Calculated properties

1. ZrCu4Zn (F-43m), neutral Zr vacancy, 24-atom cell: DFT (LDA) average DOS within approximately ±0.4 eV of the Fermi level 0.483 states/eV per atom
2. Cu (Fm-3m), Ta substituting for Cu, 1 in 27: DFT-PBEsol average DOS within approximately ±0.4 eV of the Fermi level 0.440 states/eV per atom
3. Sc2RhGa8 (Cmmm), Ta_Sc center, 1 in 6: DFT-HSE06 average DOS within approximately ±0.4 eV of the Fermi level 0.270 states/eV per atom
4. SrMg4La (F-43m), neutral O_i center, 24-atom cell: DFT-HSE06 average DOS within approximately ±0.4 eV of the Fermi level 0.615 states/eV per atom